Compound  Case  Theory  Remark  Result
amorphous InGaZnO4 of low density (5.53 g/cm³)  11 O atoms (those within 4 Å of the defect) at an O vacancy (charge 0; the missing O was bonded to 2 In and 1 Ga; nearest metals In at 1.5 Å, In at 2.0 Å, Ga at 2.9 Å, Ga at 3.2 Å and In at 3.2 Å)  DFT-r2SCAN  not checked against measurements; a learned potential made the glass  average O 1s XPS binding-energy shift (initial-state approximation, referenced to the same atoms without the defect) -0.03 eV
In-Ga-Zn oxide (amorphous, 1:3:2 metal atomic ratio)  15 O atoms (those within 4 Å of the defect) at an O vacancy holding one H (charge -1; as H on metal; the missing O was bonded to 1 In, 1 Ga and 2 Zn; nearest metals Zn at 1.4 Å, Ga at 1.6 Å, Zn at 2.3 Å, In at 2.4 Å and Ga at 3.4 Å)  DFT-r2SCAN  not checked against measurements; a learned potential made the glass; it may ionize in a larger cell; metals trap two of the electrons, and in HSE06 such forms are almost never as stable as charge +1; without the cell's charged background, about 0.2 eV higher per unit of positive charge  average O 1s XPS binding-energy shift (initial-state approximation, referenced to the same atoms without the defect) -0.16 eV
a-In2O3  12 O atoms (those within 4 Å of the defect) at an O vacancy holding one H (charge +1; as H on metal; the missing O was bonded to 4 In; nearest metals In at 1.9 Å, In at 2.2 Å, In at 2.3 Å, In at 2.5 Å and In at 3.7 Å)  DFT-r2SCAN  not checked against measurements; a learned potential made the glass; without the cell's charged background, about 0.2 eV higher per unit of positive charge  average O 1s XPS binding-energy shift (initial-state approximation, referenced to the same atoms without the defect) 0.14 eV
amorphous In-Ga-Zn oxide (In:Ga:Zn = 4:2:3)  13 O atoms (those within 4 Å of the defect) at an O vacancy holding one H (charge -1; as H on metal; the missing O was bonded to 1 In, 1 Ga and 1 Zn; nearest metals Ga at 1.4 Å, In at 1.8 Å, Zn at 2.2 Å, In at 3.2 Å and Zn at 3.3 Å)  DFT-r2SCAN  not checked against measurements; a learned potential made the glass; it may ionize in a larger cell; metals trap two of the electrons, and in HSE06 such forms are almost never as stable as charge +1; without the cell's charged background, about 0.2 eV higher per unit of positive charge  average O 1s XPS binding-energy shift (initial-state approximation, referenced to the same atoms without the defect) -0.10 eV
In-Ga-Zn oxide (amorphous, 1:3:6 metal atomic ratio)  10 non-hydroxyl O atoms (those within 4 Å of the defect) at interstitial H (charge -1; as a hydroxyl; nearest metals Zn at 2.5 Å, Zn at 2.5 Å, Zn at 2.6 Å, Zn at 2.8 Å and Zn at 3.0 Å)  DFT-r2SCAN  not checked against measurements; a learned potential made the glass; it may ionize in a larger cell; metals trap two of the electrons, and in HSE06 such forms are almost never as stable as charge +1; without the cell's charged background, about 0.2 eV higher per unit of positive charge  average O 1s XPS binding-energy shift (initial-state approximation, referenced to the same atoms without the defect) -0.16 eV
In-Ga-Zn oxide (amorphous, 1:2:1 metal atomic ratio)  13 non-hydroxyl O atoms (those within 4 Å of the defect) at interstitial H (charge -1; as a hydroxyl; nearest metals Ga at 2.3 Å, In at 2.4 Å, Ga at 2.6 Å, Zn at 2.6 Å and In at 2.6 Å)  DFT-r2SCAN  not checked against measurements; a learned potential made the glass; metals trap two of the electrons, and in HSE06 such forms are almost never as stable as charge +1; includes a lasting rearrangement of the glass; without the cell's charged background, about 0.2 eV higher per unit of positive charge  average O 1s XPS binding-energy shift (initial-state approximation, referenced to the same atoms without the defect) -0.03 eV
a-GaZnO (Ga:Zn = 1:5)  12 O atoms (those within 4 Å of the defect) at interstitial H (charge -1; as H on metal; nearest metals Ga at 1.6 Å, Zn at 2.0 Å, Zn at 2.8 Å, Zn at 2.9 Å and Zn at 3.1 Å)  DFT-r2SCAN  not checked against measurements; a learned potential made the glass; usually not the lowest form at this charge; includes a lasting rearrangement of the glass; without the cell's charged background, about 0.2 eV higher per unit of positive charge  average O 1s XPS binding-energy shift (initial-state approximation, referenced to the same atoms without the defect) -0.06 eV
a-InZnO (In:Zn = 5:1)  10 non-hydroxyl O atoms (those within 4 Å of the defect) at interstitial H (charge -1; as a hydroxyl; nearest metals In at 2.4 Å, In at 2.7 Å, In at 2.7 Å, In at 2.7 Å and In at 2.8 Å)  DFT-r2SCAN  not checked against measurements; a learned potential made the glass; it may ionize in a larger cell; metals trap two of the electrons, and in HSE06 such forms are almost never as stable as charge +1; without the cell's charged background, about 0.2 eV higher per unit of positive charge  average O 1s XPS binding-energy shift (initial-state approximation, referenced to the same atoms without the defect) -0.02 eV
In-Ga-Zn oxide (amorphous, 2:1:3 metal atomic ratio)  10 O atoms (those within 4 Å of the defect) at an O vacancy (charge +2; the missing O was bonded to 2 In, 1 Ga and 1 Zn; nearest metals In at 2.2 Å, Ga at 2.3 Å, In at 2.3 Å, Zn at 2.9 Å and Zn at 3.4 Å)  DFT-r2SCAN  not checked against measurements; a learned potential made the glass; includes a lasting rearrangement of the glass; without the cell's charged background, about 0.2 eV higher per unit of positive charge  average O 1s XPS binding-energy shift (initial-state approximation, referenced to the same atoms without the defect) 0.11 eV
a-InZnO (In:Zn = 1:3)  10 O atoms (those within 4 Å of the defect) at interstitial H (charge -1; as H on metal; nearest metals Zn at 1.6 Å, Zn at 1.8 Å, Zn at 1.8 Å, Zn at 2.5 Å and Zn at 3.3 Å)  DFT-r2SCAN  not checked against measurements; a learned potential made the glass; usually not the lowest form at this charge; without the cell's charged background, about 0.2 eV higher per unit of positive charge  average O 1s XPS binding-energy shift (initial-state approximation, referenced to the same atoms without the defect) -0.20 eV
a-InGaO (In:Ga = 1:1)  10 O atoms (those within 4 Å of the defect) at an O vacancy holding one H (charge -1; as H on metal; the missing O was bonded to 1 In and 2 Ga; nearest metals Ga at 1.9 Å, Ga at 2.1 Å, In at 2.2 Å, In at 3.5 Å and Ga at 3.7 Å)  DFT-r2SCAN  not checked against measurements; a learned potential made the glass; metals trap two of the electrons, and in HSE06 such forms are almost never as stable as charge +1; without the cell's charged background, about 0.2 eV higher per unit of positive charge  average O 1s XPS binding-energy shift (initial-state approximation, referenced to the same atoms without the defect) -0.16 eV
In-Ga-Zn oxide (amorphous, 5:1:3 metal atomic ratio)  11 O atoms (those within 4 Å of the defect) at an O vacancy holding one H (charge +1; as H on metal; the missing O was bonded to 3 In and 1 Ga; nearest metals Ga at 1.8 Å, In at 2.2 Å, In at 2.3 Å, In at 2.3 Å and In at 3.4 Å)  DFT-r2SCAN  not checked against measurements; a learned potential made the glass; without the cell's charged background, about 0.2 eV higher per unit of positive charge  average O 1s XPS binding-energy shift (initial-state approximation, referenced to the same atoms without the defect) 0.18 eV
In-Ga-Zn oxide (amorphous, 2:1:1 metal atomic ratio)  11 O atoms (those within 4 Å of the defect) at an O vacancy (charge 0; the missing O was bonded to 1 Ga and 2 Zn; nearest metals Ga at 1.6 Å, Zn at 1.6 Å, Zn at 2.8 Å, Zn at 3.0 Å and Zn at 3.3 Å)  DFT-r2SCAN  not checked against measurements; a learned potential made the glass  average O 1s XPS binding-energy shift (initial-state approximation, referenced to the same atoms without the defect) -0.03 eV
In-Ga-Zn oxide (amorphous, 1:1:2 metal atomic ratio)  11 O atoms (those within 4 Å of the defect) at an O vacancy holding one H (charge -1; as H on metal; the missing O was bonded to 2 Ga and 1 Zn; nearest metals Ga at 1.6 Å, Zn at 2.0 Å, In at 3.0 Å, Zn at 3.2 Å and Zn at 3.4 Å)  DFT-r2SCAN  not checked against measurements; a learned potential made the glass; it may ionize in a larger cell; metals trap two of the electrons, and in HSE06 such forms are almost never as stable as charge +1; includes a lasting rearrangement of the glass; without the cell's charged background, about 0.2 eV higher per unit of positive charge  average O 1s XPS binding-energy shift (initial-state approximation, referenced to the same atoms without the defect) -0.03 eV
In-Ga-Zn oxide (amorphous, 5:1:6 metal atomic ratio)  12 O atoms (those within 4 Å of the defect) at an O vacancy (charge 0; the missing O was bonded to 1 In and 3 Zn; nearest metals In at 1.5 Å, Zn at 1.8 Å, Zn at 1.9 Å, Zn at 2.6 Å and Zn at 3.0 Å)  DFT-r2SCAN  not checked against measurements; a learned potential made the glass  average O 1s XPS binding-energy shift (initial-state approximation, referenced to the same atoms without the defect) 0.03 eV
amorphous HfO2 on an amorphous Al2O3 substrate  model's 17 O atoms bonded to four Hf in the amorphous HfO2 in a stack  PBEsol on HSE06 geometries  atoms' shifts narrowly missed their lab check; one small model of the interface  mean initial-state ΔBE(O 1s) relative to the a-HfO2 interior average 0.22 eV; initial-state O 1s XPS shift (minimum, referenced to the average peak position inside the amorphous HfO2 film) -0.46 eV; maximum initial-state O 1s core-level shift relative to the mean line inside the amorphous HfO2 0.62 eV
a-InGaO (In:Ga = 1:5)  14 O atoms (those within 4 Å of the defect) at an O vacancy holding one H (charge +1; as H on metal; the missing O was bonded to 3 Ga; nearest metals Ga at 2.0 Å, Ga at 2.2 Å, Ga at 2.7 Å, Ga at 3.0 Å and Ga at 3.3 Å)  DFT-r2SCAN  not checked against measurements; a learned potential made the glass; includes a lasting rearrangement of the glass; without the cell's charged background, about 0.2 eV higher per unit of positive charge  average O 1s XPS binding-energy shift (initial-state approximation, referenced to the same atoms without the defect) 0.33 eV
In-Ga-Zn oxide (amorphous, 2:2:1 metal atomic ratio)  10 non-hydroxyl O atoms (those within 4 Å of the defect) at interstitial H (charge +1; as a hydroxyl; nearest metals Ga at 2.5 Å, In at 2.7 Å, Ga at 2.8 Å, Zn at 2.8 Å and In at 2.9 Å)  DFT-r2SCAN  not checked against measurements; a learned potential made the glass; without the cell's charged background, about 0.2 eV higher per unit of positive charge  average O 1s XPS binding-energy shift (initial-state approximation, referenced to the same atoms without the defect) 0.15 eV
amorphous Al2O3 on an amorphous InGa3Zn2O8 substrate  model's 10 O atoms bonded to four Al in the amorphous Al2O3 in a stack  PBEsol on HSE06 geometries  atoms' shifts narrowly missed their lab check; one small model of the interface; includes this model's interface dipole  mean initial-state ΔBE(O 1s) relative to the a-InGa3Zn2O8 interior average -0.45 eV; initial-state O 1s XPS shift (minimum, referenced to the average peak position inside the amorphous InGa3Zn2O8 film) -1.02 eV; maximum initial-state O 1s core-level shift relative to the mean line inside the amorphous InGa3Zn2O8 0.26 eV
amorphous Al2O3 on amorphous In3GaZn2O8  model's 2 O atoms bonded to four In in the amorphous In3GaZn2O8 in a stack  PBEsol on HSE06 geometries  atoms' shifts narrowly missed their lab check; one small model of the interface  mean initial-state ΔBE(O 1s) relative to the a-In3GaZn2O8 interior average 0.05 eV; initial-state O 1s XPS shift (minimum, referenced to the average peak position inside the amorphous In3GaZn2O8 film) -0.02 eV; maximum initial-state O 1s core-level shift relative to the mean line inside the amorphous In3GaZn2O8 0.12 eV
a-Al2O3/SnO(001)  model's 48 O atoms bonded to four Sn in the SnO in a stack  PBEsol on HSE06+D3(BJ) geometries  atoms' shifts narrowly missed their lab check; one small model of the interface  mean initial-state O 1s BE shift vs. the mean line inside the SnO -0.01 eV; lower end of the range of initial-state O 1s binding energy shifts from the average line inside the SnO -0.19 eV; maximum initial-state chemical shift of the O 1s binding energy from its average inside the SnO 0.23 eV
In-Ga-Zn oxide (amorphous, 1:4:1 metal atomic ratio)  11 O atoms (those within 4 Å of the defect) at an O vacancy (charge +2; the missing O was bonded to 1 In and 2 Ga; nearest metals Ga at 2.6 Å, In at 2.7 Å, Ga at 3.1 Å, Ga at 3.3 Å and Zn at 3.4 Å)  DFT-r2SCAN  not checked against measurements; a learned potential made the glass; includes a lasting rearrangement of the glass; without the cell's charged background, about 0.2 eV higher per unit of positive charge  average O 1s XPS binding-energy shift (initial-state approximation, referenced to the same atoms without the defect) 0.11 eV
In-Ga-Zn oxide (amorphous, 1:1:4 metal atomic ratio)  12 O atoms (those within 4 Å of the defect) at interstitial H (charge -1; as H on metal; nearest metals Zn at 1.7 Å, In at 1.9 Å, Zn at 2.5 Å, In at 2.9 Å and Zn at 3.2 Å)  DFT-r2SCAN  not checked against measurements; a learned potential made the glass; usually not the lowest form at this charge; without the cell's charged background, about 0.2 eV higher per unit of positive charge  average O 1s XPS binding-energy shift (initial-state approximation, referenced to the same atoms without the defect) 0.00 eV
amorphous In-Zn oxide (In:Zn = 1:1)  12 O atoms (those within 4 Å of the defect) at an O vacancy (charge +2; the missing O was bonded to 2 In and 2 Zn; nearest metals Zn at 2.3 Å, In at 2.5 Å, In at 2.7 Å, Zn at 3.1 Å and Zn at 3.2 Å)  DFT-r2SCAN  not checked against measurements; a learned potential made the glass; without the cell's charged background, about 0.2 eV higher per unit of positive charge  average O 1s XPS binding-energy shift (initial-state approximation, referenced to the same atoms without the defect) 0.18 eV